DFT results

compound, space group, case, theory, remark, result
monoclinic MgCd2Te3, Cm, Cm ordering, DFT (PBEsol), -, energy relative to the ordered Cc structure -0.274 meV per atom
triclinic CuInSeS, P1, "P1 chemical order, 58% hetero-pairs", DFT (r2SCAN), -, energy relative to the ordered Cc structure 33.15 meV per atom
monoclinic AlGaSSe2, Cm, "Cm chemical order, 57% hetero-pairs", WC, doubtful: it includes the strain energy of another functional's geometry, energy relative to the ordered Cc structure -0.973 meV per atom
monoclinic AuSn2Sb3, Cm, Imm2 ordering, optB88-vdW, doubtful: it includes the strain energy of another functional's geometry, energy relative to the ordered Cc structure 2.119 meV per atom
monoclinic HgZn2Te3, Cm, Cm ordering, DFT (PBEsol), -, energy relative to the ordered Cc structure 7.391 meV per atom; hole conductivity effective mass (directional harmonic mean) 0.101 mₑ
monoclinic MgHg2S3, Cm, Imm2 ordering, DFT (PBEsol), -, energy relative to the ordered Cc structure -0.268 meV per atom
monoclinic HgZnSeTe, C2, "P1 chemical order, 67% hetero-pairs", AM05, doubtful: it includes the strain energy of another functional's geometry, energy relative to the ordered Cc structure 5.939 meV per atom
Ni2GaS3, Cm, Imm2 order, PET-OMat-S (machine-learned potential), -, energy relative to the ordered Cc structure 0.909 meV per atom